Simulation summary

crystal & symmetry & case & functional & remark & result \\
\hline
Cr$_3$CAs (110) surface & Cmcm & 5.6 Å thick & HSE06 & not the ground state & density of electronic states g(E) within roughly 0.2 eV on either side of the Fermi level 0.061 states/eV per atom; electron spin polarization in an energy window around E$_F$ 59.41 %; largest local spin magnetic moment μ$_{spin}$ 3.241 Bohr magnetons \\
TaNbAl2 & P4/mmm & neutral Nb-on-Ta antisite, 32-atom cell, from the pure elements & PBEsol & - & energy of formation -0.15 eV \\
CuAuSn & F$\bar{4}$3m & - & optB86b-vdW & - & density of electronic states g(E) within roughly 0.2 eV on either side of the Fermi level 0.348 states/eV per atom; average band velocity magnitude at E$_F$ 11.81 10⁵ m/s \\
H$_3$OBr & R3m & - & rVV10 & - & conduction-band effective mass 0.34 m0 \\